{"formula": "Ir(111) with adsorbed (CH3)2NNH2", "xc": "rev-vdW-DF2", "shortest N–Ir bond length between adsorbate and surface [Å]": 2.13, "adsorbate C–N bond length [Å]": 1.48, "d(N–N) in the adsorbate [Å]": 1.51}